Computed values

| crystal | symmetry | system | method | remark | result |
|---|---|---|---|---|---|
| wurtzite GaN | P63mc | Sc on Ga's site next to a vacancy of Ga, net spin 1 μB at charge -2 and 0 μB at charge -3 | DD-r²SCAN + one-dimensional multiphonon theory with HSE06 coupling | from an extrapolated curve; other routes probably dominate; such values missed their lab check badly, and real capture can be far faster | σ$_p$ (direct multiphonon, 300 K, q = -3) 2.9e-24 cm² |
| 2H-AlN | - | vacancy-yttrium pair (VAl–YAl), μ$_{tot}$(q = -2) = 1 μB, μ$_{tot}$(q = -3) = 0 μB, q = -2 in a metastable atomic configuration | HISS + one-dimensional multiphonon theory with HSE06 coupling | from an extrapolated curve; other routes probably dominate; such values missed their lab check badly, and real capture can be far faster | σ$_p$ (direct multiphonon, 300 K, q = -3) 9.4e-24 cm² |
| β-Si$_3$N$_4$ | - | mercury substitutional on silicon (HgSi), net magnetization 1 μB (q = -1), 0 μB (q = -2) | HSE06 + one-dimensional multiphonon theory | from an extrapolated curve; other routes probably dominate; such values missed their lab check badly, and real capture can be far faster | σ$_p$ (direct multiphonon, 300 K, q = -2) 1.7e-17 cm²; σ$_p$ (direct multiphonon, 150 K, q = -2) 2.5e-17 cm²; σ$_p$ (direct multiphonon, 450 K, q = -2) 1.9e-17 cm²; hole trapping coefficient at 300 K via direct multiphonon emission, trap charge state -2 prior to capture 2e-10 cm³/s; E$_a$ of the hole-capture cross-section σ$_p$(T) around 300 K (initial charge state q = -2) 0.00 eV |
| baddeleyite-type HfO$_2$ | - | vacancy-indium pair (VO–InHf), O site surrounded by 3 Hf atoms averaging 2.08 Å away, m$_{tot}$(q = +2) = 1 μB, m$_{tot}$(q = +1) = 0 μB | HSE06 + one-dimensional multiphonon theory | the host also self-traps holes; from an extrapolated curve; such values missed their lab check badly, and real capture can be far faster | σ$_p$ (direct multiphonon, 300 K, q = +1) 6.6e-20 cm²; σ$_p$ (direct multiphonon, 150 K, q = +1) 1.8e-22 cm²; σ$_p$ (direct multiphonon, 450 K, q = +1) 9.7e-19 cm²; hole trapping coefficient at 300 K via direct multiphonon emission, trap charge state +1 prior to capture 4.4e-13 cm³/s; E$_a$ of the hole-capture cross-section σ$_p$(T) around 300 K (initial charge state q = +1) 0.19 eV |
| 4H-SiC | P6$_3$mc | molybdenum substitutional on silicon (MoSi), quasi-cubic Si site, spin moment 1 μB in charge state +1 and 2 μB in charge state 0 | HSE06 + one-dimensional multiphonon theory | other routes probably dominate; such values missed their lab check badly, and real capture can be far faster | direct MPE electron capture cross section at 300 K (initial charge +1) 1.9e-23 cm²; direct MPE electron capture cross section at 150 K (initial charge +1) 2.2e-23 cm²; direct MPE electron capture cross section at 450 K (initial charge +1) 3.5e-23 cm²; C$_n$ (300 K, direct multiphonon capture, defect charge q = +1 before capture) 3.7e-16 cm³/s; thermal activation energy of σ$_n$ near 300 K, electron capture at q = +1 0.02 eV |
| zinc-blende Si$_{0.5}$Ge$_{0.5}$ | - | vacancy-gallium pair (VSi–GaSi), atomically ordered alloy, net magnetization 0 μB/cell (q = -1), 1 μB/cell (q = -2) | DD-r²SCAN + one-dimensional multiphonon theory with HSE06 coupling | the same atoms are lower as another defect; the spin is unsure; the pair isn't bound at some charges; from an extrapolated curve; other routes probably dominate; such values missed their lab check badly, and real capture can be far faster | direct MPE electron capture cross section at 300 K (initial charge -1) 3.2e-20 cm² |
| low quartz (SiO$_2$) | - | tellurium substitutional on oxygen (TeO), net magnetization 1 μB (q = +1), 0 μB (q = 0) | r²SCAN + one-dimensional multiphonon theory with HSE06 coupling | other routes probably dominate; such values missed their lab check badly, and real capture can be far faster | σ$_p$ (direct multiphonon, 300 K, q = 0) 4.2e-19 cm² |
| InGaZnO4 | P2/m | S on O's site, with its cations ordered, on the O site with 1 Ga + 3 In neighbours at a mean 2.15 Å, net spin 1 μB at charge +5 and 0 μB at charge +4, in a metastable form at charge +4 | DD-r²SCAN + one-dimensional multiphonon theory with HSE06 coupling | it has rearranged away from the named sites; one charge is never the lowest (negative U); an unsure charge correction; from an extrapolated curve; other routes probably dominate; such values missed their lab check badly, and real capture can be far faster | direct MPE electron capture cross section at 300 K (initial charge +5) 2.2e-17 cm² |
| monoclinic ZrO$_2$ | - | rhenium substitutional on zirconium (ReZr), net magnetization 0 μB (q = +3), 1 μB (q = +2) | r²SCAN + one-dimensional multiphonon theory with HSE06 coupling | the host also self-traps holes; the repulsion is overstated; such values missed their lab check badly, and real capture can be far faster | σ$_p$ (direct multiphonon, 300 K, q = +2) 3.2e-22 cm² |
| zinc-blende InP | - | gold substitutional on indium (AuIn), net magnetization 1 μB (q = -1), 0 μB (q = -2) | HISS + one-dimensional multiphonon theory with HSE06 coupling | other routes probably dominate; such values missed their lab check badly, and real capture can be far faster | direct MPE electron capture cross section at 300 K (initial charge -1) 2.1e-23 cm² |
| diamond cubic Si | - | hydrogen-silver pair ($\mathrm{H_{i}}$–$\mathrm{Ag_{Si}}$), net magnetization 1 μB (q = -1), 0 μB (q = -2) | HSE06 + one-dimensional multiphonon theory | one charge would lose its carrier to a band; this level is far from its measurements; such values missed their lab check badly, and real capture can be far faster | direct MPE electron capture cross section at 300 K (initial charge -1) 1.1e-18 cm²; direct MPE electron capture cross section at 150 K (initial charge -1) 2.3e-19 cm²; direct MPE electron capture cross section at 450 K (initial charge -1) 1.8e-18 cm²; C$_n$ (300 K, direct multiphonon capture, defect charge q = -1 before capture) 2.2e-11 cm³/s; thermal activation energy of σ$_n$ near 300 K, electron capture at q = -1 0.04 eV |
| β-Ga2O3 | C2/m | vacancy of O, on the O site with 3 Ga neighbours at a mean 1.91 Å, net spin 1 μB at charge +1 and 0 μB at charge 0, in a metastable form at charge 0 | DD-r²SCAN + one-dimensional multiphonon theory with HSE06 coupling | one charge is never the lowest (negative U); near or past the s-wave limit, so it only shows fast capture; such values missed their lab check badly, and real capture can be far faster | direct MPE electron capture cross section at 300 K (initial charge +1) 1.7e-13 cm² |